Computed values

When the etch step (*O)2ZrF2 + HF(g) + H2O(g) → (*O)ZrF3···*OH + H2O(g) (HF adding across the Zr-O back bond, with H2O as the proton's relay; once the site has reacted with 1 HF; Zr in place of the reacting Si atom; the site also has a dative bond to *OH) on (101) surface of α-cristobalite SiO2 with a single-silanol density of 4.9 nm⁻² (1.63 nm² surface cell) is calculated with HSE06-D3(BJ)//r2SCAN+rVV10, the calculated pre-reaction bandgap of the thin slab with surface states is 7.48 eV, the E_HOMO (slab, before reaction, vs. vacuum) is -9.23 eV, the lowest unoccupied level of the slab relative to the vacuum level before reaction is -1.74 eV, the calculated electronic gap of the thin slab model at the TS geometry, counting surface states is 7.60 eV, the calculated gap between the highest occupied and lowest unoccupied levels of the thin slab, surface states included, after the step and loss of any gaseous product is 7.62 eV and the slab HOMO energy vs. vacuum after reaction, with any gas-phase product removed is -9.40 eV.